Calculated properties

r2SCAN run on Nb6MoPt in Pm-3 finished: R(450 nm) = 62 %, R(550 nm) = 67 %, R(633 nm) = 69 %, R(650 nm) = 69 %